Simulation summary

Within HSE06, Au2Ag7Ga2 (010) in C2/m, monoclinic (12.0 Å thick film) is found to have a computed band gap of 0.00 eV.
HfIrCoAl (110) in F-43m, cubic (8.7 Å thick film) was studied in vdW-DF-cx (remark: doubtful: it includes the strain energy of another functional's geometry), where its surface energy equals 2.40 J/m².
A neutral Pd vacancy (site 1 of 3) in Pd5Sn in Cmmm (36-atom cell, Pd-rich) was studied in r²SCAN+D3(BJ)-ATM, where its formation energy equals 0.86 eV.
Within LDA, HfPtPdCu in I-4m2 (remark: doubtful: it includes the strain energy of another functional's geometry) is found to have a formation energy of -0.78 eV per atom.
AgSnBi (10-11) in R-3m, rhombohedral (11.5 Å thick film) was studied in MACE-MPA-0 (machine-learned potential), where its surface energy equals 0.34 J/m².
Within HSE06, Ag substituting for Ru in MgRuIn2 in Cmcm (1 in 6) is found to have a density of states within about 0.4 eV of the Fermi level of 0.354 states/eV per atom.
Bi_C in CuBC4N4 (copper(I) tetracyanoborate) in P-43m, cubic (site fraction 1/16) was studied in PBEsol, where its substitution energy equals 3.90 eV.
Mn2Ge in P-62m, hexagonal was studied in MACE-MPA-0 (machine-learned potential) (remark: doubtful: it relaxed to a cell whose proportions differ from the given one's by over 8%), where its shear modulus (Hill average) equals 50.16 GPa, its Young's modulus (Hill average) equals 128.8 GPa, its elastic constant C11 equals 214.7 GPa, its elastic constant C12 equals 79.69 GPa, its elastic constant C13 equals 91.05 GPa and its elastic constant C33 equals 84.07 GPa.
The (100) surface of In5PAs4 in I4/mmm (7.9 Å film) was studied in optPBE-vdW, where its work function equals 4.93 eV.
The (001) surface of Ca2W2N5 in C2/m (11.4 Å film) was studied in PBEsol, where its surface energy equals 0.78 J/m².
Within PBEsol, Ba2Ir3O8 (110) in C2/m, monoclinic (5.6 Å thick film) is found to have a density of states within about 0.2 eV of the Fermi level of 0.529 states/eV per atom.
A slab model of the (100) surface of Mg6AuGa (~7 Å slab cut parallel to {110} of the tetragonal parent structure, with Li occupying the outermost Mg sites) was studied in HSE06, where its density of states within about 0.2 eV of the Fermi level equals 0.362 states/eV per atom.